Computed values

Calculations on cubic Y<sub>3</sub>In in Pm-3m, no. 221 with r2SCAN yield a J<sub>s</sub> of 0.18 T and a spin polarisation at the Fermi level of 56 %.